AgCo in Pmmn, on the lattice of AgAl by DFT (PBE) → mean nearest-neighbour (NN) spacing 2.577 Å, ⟨d⟩ from the Co site to its 12 NNs 2.860 Å
monoclinic RuIrCo2 in #12 by PET-OMat-S (machine-learned potential) → atomic volume 12.6 Å³/atom
CsNaF2 in P4/mmm by r2SCAN+D3(BJ) (remark: doubtful) → harmonic mean of the directional hole effective masses 1.382 m0
trigonal Cd6S3SeTe2 in #156, +1.5% uniaxial strain along [11-20], other dimensions held by DFT (PBEsol) → energy difference ΔE with respect to the unstrained lattice 0.984 meV atom⁻¹, tension-positive uniaxial stress 1.011 GPa
rhombohedral Bi2Te2Se in #166, -1% biaxial strain in the (0001) plane by PET-OMat-S+D3(BJ) (machine-learned potential) → atomic volume 31.5 Å³/atom
tetragonal LaFeGa2O6 in #121 by DFT (PBEsol) → net spin moment 0.50 Bohr magnetons per atom
orthorhombic LiSr2InSb2 in #31, +1.5% shear strain between [010] and [001] by DFT (PBEsol) → near-Fermi-level density of states (DOS, window half-width ≈ 0.4 eV) 0.300 states/eV per atom
tetragonal Ti4CN3 in #123 by PET-OMAD-S (machine-learned potential) → E_f -1.73 eV/atom
In4GaP3Sb2 in R3m, +1.5% biaxial strain in the (0001) plane by PET-MAD-S 1.6 (machine-learned potential) → energy difference ΔE with respect to the unstrained lattice 3.808 meV atom⁻¹, average in-plane stress (tensile positive) 1.450 GPa
SiO2 in P6222 by non-SCC DFTB (tight binding) → energy relative to the Cmcm phase -13.53 meV atom⁻¹
trigonal ordered SnS0.5Se1.5 in #164, -3% biaxial strain in the (0001) plane by PBE+D3(BJ) → lattice constant a 3.684 Å, c lattice constant 24.49 Å, density 5.841 g/cc, mean nearest-neighbour (NN) spacing 2.656 Å, minimum first-shell distance around S 2.592 Å, longest S bond length in the first coordination shell 2.592 Å
rhombohedral perovskite KNbO3 by DFT (PBEsol) (remark: doubtful) → harmonic mean of the directional hole effective masses 1.494 m0
hexagonal ordered In0.5Ga0.5S in #187, +2.25% biaxial strain in the (0001) plane by PBE+D3(BJ) → out-of-plane strain normal to (0001) -1.436 %
cubic ZnTe in #216, -1% biaxial strain in the (111) plane by DFT (PBE) → energy difference ΔE with respect to the unstrained lattice 1.885 meV atom⁻¹, average in-plane stress (tensile positive) -0.957 GPa
fcc Co by RPBE → net spin moment 1.68 Bohr magnetons per atom [observed: saturation moment per atom = 1.7 μB (fcc, bulk phase value)]
monoclinic Li4Ti5Ni3O16 in #8 by DFT (r2SCAN) → largest single-site spin moment (m_max) 1.620 Bohr magnetons
D022 VPd3 in I4/mmm, on the lattice of TaPd3 by DFT (LDA) → near-Fermi-level density of states (DOS, window half-width ≈ 0.2 eV) 0.874 states/eV per atom, avg. Fermi velocity v_F 2.867 10⁵ m/s, degree of spin polarisation around E_F 33.70 %, largest single-site spin moment (m_max) 0.600 Bohr magnetons
cubic MnCoS in #216, at 3 GPa by PET-OMat-S (machine-learned potential) → atomic volume 13.2 Å³/atom
orthorhombic MgSc2PbO6 in #44 by DFT (PBE) → harmonic mean of the directional hole effective masses 1.107 m0
AlInGa2O6 in P-3m1 by DFT (PBEsol) → atomic volume 10.7 Å³/atom
rhombohedral ordered InTe0.5Se0.5 in #160 by DFT (LDA) → E_f -0.36 eV/atom
cubic perovskite SrCoO3 in #221, -2.4% biaxial strain in the (001) plane by DFT (PBE) → density 5.836 g/cc, mean nearest-neighbour (NN) spacing 2.047 Å, minimum first-shell distance around Sr 2.644 Å, longest Sr bond length in the first coordination shell 2.723 Å, out-of-plane strain normal to (001) 3.301 % [observed: unstrained SrCoO3 (perovskite, Pm-3m): density = 5.605 g/cm³ (from unit-cell volume)]
tetragonal Mg2SnTiO6 in #99 by DFT (PBEsol) → average electron effective mass 0.57 m0
rhombohedral ordered Hg0.5Zn0.5Se0.5Te0.5 in #160, -3% biaxial strain in the (10-10) plane, other dimensions held by DFT (PBEsol) → energy difference ΔE with respect to the unstrained lattice 19.53 meV atom⁻¹, average in-plane stress (tensile positive) -3.682 GPa